Relaxed structures from a DFT study of N on O's site near the interface of amorphous Al2O3 on amorphous InGaZnO4

They can include metastable forms and reference structures, such as a clean host or a free molecule. Learned potentials proposed many of the starting structures, and made any amorphous part.

A periodic cell (Al52Ga20In20NO157Zn20, charge +5), relaxed in r2SCAN:
270
Lattice="11 0 0 0 11 0 0 0 25.6374" pbc="T T T"
Al 0.679 1.179 0.059
O 7.62 9.649 0.214
O 0.241 10.214 0.183
Ga 8.378 3.992 0.485
O 5.875 7.301 0.522
In 2.766 4.029 0.551
Zn 3.799 0.581 0.671
Zn 7.089 0.414 0.774
O 1.659 7.736 0.942
In 3.846 7.698 0.986
Ga 5.826 5.436 1.085
In 9.421 9.233 1.106
O 5.982 3.355 1.165
O 3.977 5.542 1.251
O 9.068 5.465 1.361
In 10.988 6.42 1.454
O 3.405 9.868 1.523
O 9.212 2.782 1.628
Zn 1.503 9.617 1.557
O 3.398 2.27 1.681
Zn 0.052 3.21 1.841
O 0.601 1.293 1.852
O 1.148 4.746 2.072
O 5.744 0.411 2.284
O 8.812 10.842 2.396
Ga 5.608 2.244 2.534
O 9.627 7.778 2.683
O 6.428 5.711 2.888
Ga 10.432 0.485 3.016
O 4.374 7.825 3.058
Zn 8.47 6 3.154
O 0.463 9.876 3.348
Ga 2.823 2.142 3.429
Zn 8.755 2.974 3.508
In 4.275 10.006 3.468
O 0.993 6.88 3.631
O 7.053 2.202 3.757
O 4.546 2.874 3.944
Zn 5.016 4.861 3.987
Ga 1.405 5.028 3.959
In 7.394 0.068 4.115
O 1.466 3.13 4.112
Zn 2.876 7.26 4.136
Ga 10.752 8.234 4.067
O 2.968 0.518 4.22
O 9.405 4.566 4.343
In 6.072 7.485 4.319
O 10.035 1.551 4.461
O 6.028 9.555 4.472
O 3.212 5.333 4.585
O 7.96 6.967 5.028
Zn 1.598 10.357 4.958
O 2.913 8.943 5.059
O 8.75 10.097 5.437
Ga 5.759 2.563 5.462
Zn 0.05 3.096 5.522
O 6.202 4.377 5.538
O 0.882 5.017 5.864
O 10.7 8.28 5.881
O 6.702 1.083 5.966
In 8.294 5.039 6.017
O 5.076 6.952 6.117
In 9.719 0.628 6.426
In 2.804 4.211 6.443
O 4.186 2.503 6.595
In 8.645 8.329 6.642
O 0.765 10.844 6.65
Zn 0.268 6.585 6.761
In 3.808 8.379 6.87
Zn 2.764 1.049 6.954
O 1.496 2.6 6.995
O 9.706 2.719 6.994
O 4.167 10.524 7.227
Zn 5.672 5.504 7.325
O 9.387 6.386 7.411
O 1.729 7.719 7.585
In 6.347 10.924 7.619
Ga 0.712 9.306 7.714
O 7.397 4.477 7.831
O 7.025 8.942 7.859
O 8.441 0.481 8.14
O 4.027 4.627 8.129
In 8.054 2.594 8.507
Ga 4.424 2.747 8.527
In 0.19 3.04 8.609
O 10.073 9.117 8.644
O 6.055 1.877 8.68
Zn 8.481 5.589 9.038
O 4.141 8.426 8.965
O 3.24 1.283 9.067
Ga 3.799 10.339 9.092
O 5.923 6.208 9.248
O 1.889 9.871 9.154
O 9.452 3.889 9.597
Zn 2.237 7.82 9.575
O 10.827 1.275 9.683
In 6.207 8.233 9.65
O 1.635 3.83 9.858
O 5.511 10.468 9.949
Zn 1.528 0.542 9.994
In 9.301 10.947 10.013
Ga 4.576 5.302 10.087
Ga 9.929 7.956 10.139
O 8.282 7.087 10.281
O 4.518 3.424 10.377
O 0.5 7.081 10.406
Zn 6.084 1.387 10.634
O 8.032 1.572 10.604
O 3.124 6.404 10.659
Ga 2.821 2.911 11.024
In 1.233 5.342 11.3
O 9.703 9.369 11.39
O 2.137 1.323 11.645
In 9.278 2.977 11.554
O 3.103 9.206 11.594
Zn 7.407 6.169 11.936
Ga 4.111 7.437 11.95
O 5.312 5.901 11.952
O 5.677 8.529 11.974
Zn 4.758 10.328 11.983
O 5.125 1.18 12.302
O 10.827 4.157 12.285
O 2.634 4.139 12.386
O 7.949 4.391 12.405
O 10.091 1.244 12.706
Ga 1.898 8.895 12.945
Ga 0.92 1.212 12.983
Zn 4.255 4.679 13.079
Ga 9.597 8.708 13.145
O 8.076 7.609 13.24
O 3.057 7.481 13.492
O 0.338 7.927 13.454
Ga 6.517 8.479 13.724
O 1.365 10.527 13.721
Ga 5.822 1.833 13.837
O 7.647 2.111 14.028
Al 0.101 3.93 13.994
O 5.614 3.697 14.064
Al 7.843 3.922 14.088
O 6.332 10.235 14.127
O 0.959 2.415 14.358
O 1.096 5.28 14.461
O 9.416 9.758 14.624
In 9.257 0.892 14.669
O 9.514 3.88 14.815
Al 0.561 6.883 14.942
O 5.491 7.665 15.091
O 7.266 5.298 15.169
O 3.927 5.544 15.162
Al 3.606 7.391 15.208
Al 5.525 4.863 15.428
O 3.135 9.319 15.4
Al 1.69 10.36 15.441
O 5.261 1.269 15.582
O 9.997 7.155 15.735
Al 6.313 10.834 15.742
Al 2.275 4.862 15.912
O 2.919 3.15 15.96
O 1.967 6.942 16.033
Al 1.239 2.256 16.196
Al 8.395 6.392 16.162
Al 9.582 8.899 16.243
O 7.959 0.088 16.307
O 10.344 1.708 16.331
O 0.401 9.547 16.34
O 2.112 0.715 16.431
O 7.838 8.112 16.493
Al 4.374 2.462 16.626
O 0.57 3.965 16.577
Al 9.753 3.469 16.655
O 5.525 3.823 16.873
Al 6.017 7.8 16.863
O 7.992 2.826 17.035
Al 3.808 9.412 16.989
O 5.563 9.78 17.028
O 4.058 7.648 17.151
O 8.871 5.054 17.251
Al 7.136 4.301 17.549
O 6.555 6.162 17.468
Al 8.083 1.223 17.626
O 2.484 5.08 17.726
Al 2.595 6.805 17.962
Al 0.948 9.469 18.043
O 2.738 10.041 18.174
O 4.127 1.727 18.253
O 1.357 2.232 18.278
O 9.981 8.928 18.28
Al 1.057 4.176 18.424
O 6.638 0.698 18.493
Al 2.529 0.869 18.512
O 1.255 7.833 18.529
O 10.143 3.335 18.598
Al 6.165 9.993 18.826
O 9.219 0.846 18.878
O 0.038 5.607 18.877
O 5.871 8.202 18.889
Al 10.773 1.755 19.066
Al 10.591 7.291 19.122
O 0.455 10.823 19.13
Al 9.37 4.89 19.178
Al 7.114 6.551 19.157
O 8.834 6.741 19.211
O 7.365 4.563 19.337
Al 9.674 10.263 19.427
Al 5.351 1.392 19.487
O 3.427 6.595 19.642
O 7.782 9.639 19.822
O 5.039 10.68 20.03
O 1.794 4.097 20.241
Al 4.811 7.484 20.206
O 2.638 0.643 20.348
O 5.996 6.25 20.483
N 7.636 8.46 20.475
O 6.154 2.529 20.607
O 0.272 1.745 20.795
Al 2.923 5.343 20.793
Al 6.185 4.51 20.872
O 9.698 4.707 20.93
O 10.809 7.436 20.909
Al 0.928 0.012 20.976
O 1.937 9.402 21.046
Al 3.591 10.221 21.06
O 9.956 10.383 21.162
Al 1.292 2.958 21.507
O 4.347 4.42 21.481
O 4.363 8.535 21.543
Al 0.015 5.715 21.643
O 7.945 8.545 21.644
Al 1.234 8.013 21.78
O 1.821 6.298 21.861
Al 6.987 1.956 22.083
O 7.282 4.765 22.341
Al 8.626 10.199 22.289
O 8.608 2.477 22.499
Al 9.028 4.323 22.516
O 7.119 0.191 22.559
O 2.66 2.448 22.583
O 0.442 4.045 22.622
O 4.006 10.984 22.712
O 1.092 0.034 22.802
Al 4.161 3.368 22.927
O 9.922 6.02 23.087
O 5.728 2.5 23.161
Al 2.561 0.827 23.346
O 5.233 6.436 23.285
Al 4.499 7.966 23.281
O 0.712 8.364 23.488
O 9.42 9.409 23.611
Al 5.548 10.904 23.621
Al 6.759 5.837 23.689
Al 9.526 7.542 23.93
O 5.65 9.18 23.981
Al 0.036 10.149 23.994
O 7.77 7.256 24.124
Al 9.059 2.098 24.19
O 9.502 3.847 24.435
Al 0.278 4.307 24.354
O 10.333 0.982 24.454
O 3.202 7.903 24.459
O 4.177 3.566 24.676
Al 1.533 7.417 24.795
O 2.295 0.773 25.047
Al 5.845 2.745 25.042
O 1.167 5.673 24.979
O 5.377 0.854 25.123
O 6.858 4.764 25.134
Al 6.762 8.35 25.102
O 7.623 2.07 25.197
O 0.912 3.052 25.469
O 10.197 7.66 25.541

A periodic cell (Al52Ga20In20NO157Zn20, charge +3), relaxed in r2SCAN:
270
Lattice="11 0 0 0 11 0 0 0 25.6374" pbc="T T T"
Al 0.657 1.172 0.03
O 7.611 9.618 0.238
O 0.232 10.198 0.152
Ga 8.359 3.945 0.456
In 2.743 4.04 0.509
O 5.884 7.29 0.534
Zn 3.77 0.602 0.64
Zn 7.036 0.387 0.705
O 1.649 7.731 0.956
In 3.843 7.689 0.953
Ga 5.82 5.43 1.069
In 9.436 9.217 1.075
O 5.984 3.351 1.169
O 9.068 5.42 1.345
O 3.969 5.533 1.254
In 10.986 6.386 1.426
Zn 1.511 9.622 1.522
O 3.414 9.874 1.492
O 9.189 2.753 1.636
O 3.377 2.284 1.656
O 0.599 1.286 1.834
Zn 0.021 3.203 1.76
O 1.128 4.709 2.097
O 5.779 0.402 2.29
O 8.855 10.79 2.434
Ga 5.668 2.231 2.54
O 9.647 7.748 2.663
O 6.43 5.698 2.886
Ga 10.462 0.468 3.021
O 4.381 7.826 3.035
Zn 8.478 5.976 3.134
O 0.497 9.86 3.348
Ga 2.845 2.131 3.404
In 4.303 9.999 3.429
Zn 8.794 2.956 3.516
O 1.019 6.864 3.635
O 7.09 2.184 3.779
O 4.577 2.847 3.931
Zn 5.027 4.836 3.982
Ga 1.422 5.015 3.96
Ga 10.774 8.216 4.043
In 7.421 0.046 4.114
Zn 2.892 7.26 4.124
O 2.983 0.494 4.17
O 1.561 3.128 4.201
O 9.409 4.562 4.348
In 6.075 7.467 4.305
O 10.084 1.539 4.478
O 6.049 9.535 4.45
O 3.234 5.337 4.582
O 7.964 6.959 5.024
Zn 1.633 10.342 4.954
O 2.949 8.933 5.066
Ga 5.76 2.535 5.471
Zn 0.07 3.085 5.539
O 6.202 4.352 5.546
O 8.761 10.108 5.476
O 0.889 5.012 5.866
O 10.703 8.266 5.856
O 6.693 1.05 5.972
In 8.292 5.036 6.016
O 5.102 6.948 6.124
In 2.81 4.174 6.413
In 9.746 0.625 6.463
O 4.18 2.467 6.593
In 8.66 8.32 6.64
Zn 0.281 6.588 6.746
O 0.804 10.832 6.656
In 3.839 8.379 6.879
Zn 2.751 1.029 7.005
O 1.492 2.594 7.036
O 9.708 2.718 7.007
Zn 5.667 5.495 7.341
O 4.175 10.509 7.258
O 9.401 6.376 7.41
O 1.743 7.721 7.582
In 6.361 10.915 7.649
Ga 0.738 9.311 7.743
O 7.406 4.483 7.837
O 7.036 8.923 7.86
O 4.021 4.612 8.107
O 8.446 0.479 8.171
In 8.057 2.597 8.522
Ga 4.421 2.752 8.528
In 0.192 3.052 8.643
O 10.09 9.11 8.637
O 6.057 1.889 8.685
Zn 8.496 5.59 9.045
O 4.162 8.413 8.984
O 3.26 1.268 9.082
Ga 3.829 10.32 9.135
O 1.912 9.85 9.189
O 5.923 6.198 9.264
O 10.859 1.224 9.599
O 9.447 3.883 9.623
Zn 2.248 7.791 9.561
In 6.233 8.228 9.668
O 1.638 3.844 9.884
O 5.561 10.464 9.943
Zn 1.556 0.536 10.013
Ga 4.597 5.305 10.149
Ga 9.938 7.971 10.146
In 9.309 10.977 10.065
O 8.289 7.099 10.276
O 4.516 3.428 10.376
O 0.502 7.081 10.406
Zn 6.073 1.38 10.64
O 8.025 1.594 10.617
O 3.13 6.42 10.673
Ga 2.829 2.93 11.054
In 1.236 5.358 11.334
O 9.715 9.378 11.399
In 9.233 3.002 11.615
O 2.126 1.344 11.65
O 3.155 9.245 11.65
O 5.305 5.91 11.966
Zn 7.404 6.212 11.963
Ga 4.126 7.469 11.956
O 5.716 8.52 11.988
Zn 4.835 10.33 12.136
O 5.123 1.217 12.312
O 10.824 4.16 12.279
O 2.656 4.171 12.394
O 7.939 4.444 12.428
O 10.08 1.234 12.681
Ga 0.906 1.213 12.99
Ga 1.921 8.896 12.98
Zn 4.218 4.761 13.18
O 8.085 7.648 13.229
Ga 9.613 8.733 13.176
O 3.071 7.467 13.496
O 0.342 7.937 13.476
O 1.354 10.528 13.714
Ga 5.808 1.907 13.848
Ga 6.531 8.467 13.788
O 7.645 2.147 13.954
Al 0.1 3.943 13.995
O 5.639 3.76 14.088
Al 7.83 3.972 14.122
O 6.213 10.227 14.122
O 0.995 2.447 14.318
O 1.079 5.308 14.437
O 9.399 9.78 14.644
In 9.22 0.919 14.684
O 9.514 3.859 14.783
Al 0.522 6.888 14.981
O 5.493 7.651 15.13
O 7.27 5.359 15.194
O 3.931 5.553 15.162
Al 3.592 7.392 15.234
O 3.112 9.295 15.395
Al 1.676 10.359 15.442
Al 5.548 4.909 15.474
O 5.234 1.33 15.57
Al 6.243 10.867 15.744
O 9.959 7.16 15.77
O 2.93 3.181 15.938
Al 2.248 4.878 15.928
O 1.953 6.916 16.039
Al 1.258 2.256 16.169
O 7.89 0.147 16.261
O 10.388 1.714 16.258
Al 8.343 6.421 16.324
Al 9.581 8.906 16.286
O 0.407 9.534 16.33
O 2.142 0.727 16.362
O 7.822 8.194 16.515
Al 9.755 3.447 16.642
O 0.589 3.973 16.553
Al 4.365 2.513 16.663
O 5.529 3.886 16.922
Al 6.006 7.834 16.925
O 7.983 2.82 16.96
Al 3.765 9.411 17.002
O 5.505 9.806 17.018
O 8.906 4.991 17.218
O 4.043 7.643 17.157
Al 8 1.241 17.634
Al 7.175 4.305 17.628
O 6.71 6.255 17.558
O 2.507 5.067 17.734
Al 2.616 6.785 18.019
Al 0.88 9.452 18.067
O 1.336 2.202 18.243
O 10.007 8.897 18.24
O 2.687 10.052 18.168
O 4.035 1.792 18.275
O 6.484 0.825 18.399
Al 1.084 4.128 18.434
O 1.266 7.814 18.546
Al 2.488 0.858 18.556
O 10.163 3.294 18.562
O 9.216 0.818 18.783
Al 6.109 10.081 18.843
O 5.816 8.28 18.913
Al 10.742 1.692 19.042
O 0.122 5.536 18.968
O 8.937 6.568 19.098
Al 10.604 7.229 19.138
O 0.418 10.817 19.136
Al 9.371 4.811 19.184
Al 7.301 7.058 19.276
O 7.453 4.306 19.376
Al 9.476 10.171 19.45
Al 5.266 1.446 19.498
O 7.708 9.888 19.523
O 3.495 6.578 19.656
O 4.948 10.737 20.021
O 1.889 4.032 20.226
N 8.091 8.573 20.234
Al 4.879 7.473 20.256
O 2.571 0.65 20.383
O 6.152 6.289 20.413
O 6.077 2.502 20.653
O 0.24 1.76 20.779
Al 6.289 4.539 20.787
Al 2.963 5.322 20.786
O 9.718 4.655 20.946
O 10.816 7.38 20.926
O 1.882 9.401 21.05
Al 0.807 10.993 20.975
Al 3.535 10.217 21.057
O 9.885 10.435 21.178
Al 1.33 2.916 21.477
O 4.41 4.465 21.473
O 7.534 8.681 21.517
Al 0.044 5.664 21.613
O 4.296 8.518 21.556
O 1.85 6.271 21.848
Al 1.235 7.981 21.768
Al 6.955 1.922 22.078
Al 8.476 10.007 22.191
O 7.29 4.782 22.332
O 8.572 2.475 22.476
Al 9.007 4.298 22.5
O 7.084 0.205 22.632
O 2.704 2.44 22.568
O 0.514 4.02 22.607
O 3.979 10.954 22.724
O 1.054 0.047 22.803
Al 4.193 3.389 22.897
O 9.982 5.958 23.12
O 5.741 2.528 23.186
Al 2.543 0.824 23.319
O 5.219 6.45 23.314
Al 4.476 7.976 23.28
O 0.687 8.348 23.469
O 9.374 9.369 23.578
Al 5.536 10.887 23.608
Al 6.753 5.838 23.661
Al 9.534 7.529 23.878
Al 10.958 10.159 23.942
O 5.612 9.173 24.03
Al 9.022 2.061 24.142
O 7.782 7.224 24.13
Al 0.244 4.338 24.308
O 9.486 3.809 24.415
O 10.295 0.962 24.463
O 3.171 7.894 24.468
O 4.169 3.586 24.663
Al 1.489 7.429 24.799
O 2.277 0.794 25.027
Al 5.835 2.762 25.028
O 1.167 5.664 25.011
O 5.364 0.854 25.121
O 6.836 4.751 25.119
Al 6.764 8.326 25.084
O 7.617 2.075 25.206
O 0.873 3.063 25.452
O 10.214 7.634 25.511

A periodic cell (Al52Ga20In20NO157Zn20, charge +4, net moment 1 μB), relaxed in r2SCAN:
270
Lattice="11 0 0 0 11 0 0 0 25.6374" pbc="T T T"
Al 0.672 1.178 0.046
O 7.605 9.632 0.236
O 0.236 10.213 0.166
In 2.755 4.033 0.535
Ga 8.367 3.972 0.469
O 5.868 7.294 0.532
Zn 7.06 0.406 0.737
Zn 3.788 0.59 0.653
O 1.649 7.737 0.95
In 3.834 7.692 0.966
Ga 5.819 5.434 1.079
In 9.427 9.228 1.083
O 5.982 3.357 1.168
O 3.968 5.536 1.259
O 9.06 5.45 1.35
In 10.982 6.403 1.435
Zn 1.504 9.623 1.54
O 3.406 9.873 1.506
O 9.201 2.773 1.632
O 3.392 2.274 1.671
O 0.601 1.292 1.844
Zn 0.036 3.208 1.803
O 1.135 4.731 2.084
O 5.757 0.408 2.286
O 8.832 10.82 2.409
Ga 5.627 2.239 2.534
O 9.636 7.767 2.667
O 6.425 5.707 2.888
Ga 10.444 0.479 3.016
O 4.372 7.827 3.045
Zn 8.47 5.992 3.143
O 0.477 9.871 3.347
Ga 2.83 2.136 3.418
In 4.285 10.003 3.447
Zn 8.768 2.968 3.511
O 1.001 6.873 3.634
O 7.064 2.196 3.764
O 4.556 2.864 3.939
Zn 5.017 4.852 3.985
Ga 1.409 5.024 3.96
In 7.403 0.059 4.108
Zn 2.878 7.262 4.127
Ga 10.759 8.227 4.052
O 2.974 0.508 4.2
O 1.507 3.13 4.152
O 9.403 4.566 4.344
In 6.07 7.478 4.308
O 10.054 1.547 4.467
O 6.035 9.547 4.46
O 3.219 5.337 4.586
O 7.96 6.966 5.023
Zn 1.611 10.35 4.955
O 2.927 8.938 5.062
Ga 5.76 2.552 5.463
Zn 0.058 3.091 5.53
O 6.2 4.368 5.541
O 8.749 10.103 5.453
O 0.883 5.015 5.866
O 10.698 8.275 5.867
O 6.7 1.071 5.966
In 8.29 5.04 6.014
O 5.089 6.951 6.12
In 9.728 0.627 6.439
In 2.806 4.196 6.431
O 4.184 2.488 6.593
In 8.648 8.326 6.638
O 0.779 10.839 6.651
Zn 0.271 6.589 6.752
In 3.819 8.378 6.872
Zn 2.758 1.041 6.972
O 1.494 2.598 7.013
O 9.707 2.718 7
O 4.173 10.517 7.237
Zn 5.668 5.5 7.332
O 9.39 6.384 7.409
O 1.733 7.72 7.583
In 6.354 10.921 7.627
Ga 0.722 9.309 7.725
O 7.401 4.479 7.833
O 7.029 8.936 7.862
O 4.024 4.62 8.121
O 8.443 0.48 8.152
In 8.056 2.595 8.513
Ga 4.423 2.748 8.526
In 0.191 3.045 8.624
O 10.08 9.114 8.641
O 6.056 1.879 8.681
Zn 8.486 5.589 9.041
O 4.15 8.421 8.97
O 3.248 1.276 9.069
Ga 3.811 10.332 9.105
O 1.899 9.864 9.164
O 5.922 6.203 9.255
O 10.84 1.253 9.646
O 9.45 3.886 9.609
Zn 2.242 7.811 9.572
In 6.216 8.23 9.659
O 1.639 3.833 9.87
Zn 1.541 0.541 9.999
O 5.524 10.467 9.955
In 9.304 10.958 10.034
Ga 4.587 5.301 10.116
Ga 9.933 7.962 10.142
O 8.284 7.093 10.278
O 4.52 3.422 10.376
O 0.5 7.079 10.405
Zn 6.078 1.39 10.639
O 8.029 1.581 10.609
O 3.127 6.41 10.665
Ga 2.827 2.918 11.039
In 1.236 5.348 11.314
O 9.712 9.373 11.393
O 2.137 1.328 11.646
In 9.259 2.986 11.582
O 3.116 9.215 11.611
O 5.309 5.903 11.958
Zn 7.407 6.188 11.952
Ga 4.116 7.448 11.955
O 5.689 8.528 11.984
Zn 4.782 10.33 12.026
O 5.124 1.194 12.309
O 10.831 4.153 12.28
O 2.648 4.153 12.389
O 7.948 4.415 12.416
O 10.092 1.235 12.694
Ga 0.919 1.206 12.986
Ga 1.905 8.892 12.96
Zn 4.241 4.715 13.132
O 8.077 7.633 13.228
Ga 9.604 8.719 13.158
O 3.066 7.48 13.499
O 0.338 7.928 13.467
O 1.371 10.525 13.723
Ga 5.823 1.855 13.845
Ga 6.523 8.482 13.753
O 7.652 2.124 13.989
Al 0.105 3.931 13.992
O 5.632 3.719 14.077
Al 7.84 3.943 14.104
O 6.291 10.239 14.134
O 0.982 2.425 14.338
O 1.089 5.291 14.447
O 9.414 9.769 14.631
In 9.245 0.903 14.675
O 9.519 3.857 14.795
Al 0.541 6.881 14.963
O 5.497 7.663 15.111
O 7.273 5.33 15.178
O 3.935 5.548 15.153
Al 3.606 7.394 15.224
Al 5.543 4.883 15.446
O 3.134 9.308 15.411
Al 1.693 10.356 15.448
O 5.263 1.299 15.587
O 9.98 7.157 15.759
Al 6.291 10.845 15.755
O 2.933 3.161 15.944
Al 2.268 4.866 15.914
O 1.965 6.924 16.035
Al 1.254 2.254 16.181
O 7.94 0.113 16.294
O 10.37 1.706 16.3
Al 8.367 6.409 16.256
Al 9.583 8.905 16.262
O 0.405 9.544 16.337
O 2.131 0.719 16.407
O 7.835 8.163 16.503
Al 4.381 2.491 16.644
Al 9.759 3.455 16.645
O 0.588 3.964 16.562
O 5.531 3.864 16.901
Al 6.019 7.826 16.892
O 7.982 2.823 16.997
Al 3.801 9.412 17.009
O 5.549 9.793 17.037
O 8.899 5.01 17.224
O 4.056 7.641 17.154
O 6.659 6.215 17.513
Al 8.047 1.238 17.629
Al 7.16 4.308 17.595
O 2.508 5.066 17.723
Al 2.605 6.79 17.98
Al 0.913 9.463 18.057
O 2.713 10.045 18.176
O 4.099 1.752 18.261
O 1.354 2.217 18.264
O 9.998 8.917 18.27
Al 1.084 4.147 18.426
O 6.588 0.743 18.469
Al 2.52 0.864 18.523
O 1.264 7.824 18.524
O 10.155 3.311 18.576
O 9.207 0.843 18.848
O 0.1 5.565 18.915
O 5.853 8.231 18.886
Al 6.189 10.024 18.872
Al 10.763 1.725 19.055
O 8.912 6.647 19.108
Al 10.611 7.254 19.112
O 0.425 10.824 19.131
Al 9.382 4.859 19.165
Al 7.204 6.782 19.221
O 7.411 4.463 19.361
Al 9.58 10.235 19.428
Al 5.319 1.407 19.494
O 3.447 6.588 19.645
O 7.782 9.726 19.752
O 5.011 10.698 20.034
O 1.844 4.059 20.234
Al 4.831 7.479 20.219
O 2.611 0.643 20.356
O 6.044 6.257 20.448
N 7.724 8.426 20.419
O 6.121 2.517 20.626
O 0.256 1.746 20.79
Al 6.232 4.516 20.824
Al 2.938 5.332 20.79
O 9.71 4.686 20.927
O 10.808 7.416 20.9
O 1.915 9.4 21.043
Al 0.875 10.998 20.972
Al 3.569 10.219 21.056
O 9.927 10.367 21.165
Al 1.304 2.939 21.495
O 4.372 4.441 21.477
O 4.338 8.527 21.546
Al 0.021 5.7 21.622
O 7.739 8.583 21.69
O 1.825 6.288 21.849
Al 1.226 8.002 21.767
Al 6.972 1.948 22.084
Al 8.542 10.105 22.241
O 7.284 4.78 22.332
O 8.591 2.485 22.487
Al 9.018 4.323 22.5
O 7.098 0.207 22.594
O 2.676 2.446 22.577
O 0.469 4.037 22.614
O 3.993 10.972 22.715
O 1.075 0.041 22.799
Al 4.171 3.382 22.914
O 9.937 6.004 23.087
O 5.733 2.524 23.172
Al 2.552 0.827 23.331
O 5.223 6.447 23.305
Al 4.481 7.973 23.282
O 0.686 8.363 23.468
O 9.387 9.411 23.611
Al 5.542 10.897 23.615
Al 6.755 5.84 23.675
Al 9.521 7.548 23.896
O 5.62 9.18 24.014
Al 10.993 10.165 23.966
O 7.774 7.237 24.149
Al 9.045 2.089 24.165
Al 0.264 4.32 24.334
O 9.495 3.838 24.427
O 10.321 0.985 24.457
O 3.171 7.9 24.458
O 4.169 3.579 24.671
Al 1.491 7.432 24.796
O 2.288 0.786 25.036
Al 5.842 2.765 25.033
O 1.156 5.675 24.994
O 5.374 0.861 25.12
O 6.84 4.753 25.122
Al 6.753 8.338 25.099
O 7.623 2.079 25.2
O 0.897 3.059 25.464
O 10.215 7.652 25.515
